- monoclinic Hf2TiNbN4 (hafnium titanium niobium nitride) [P2/m, #10]: MACE-MPA-0 (machine-learned potential) (remark: without LO-TO splitting) top optical phonon 530 cm-1
- tetragonal As2CsMg4P [P4/mmm, #123], at 4.5 GPa: vdW-DF3-opt1 (remark: without LO-TO splitting) top optical phonon 342 cm-1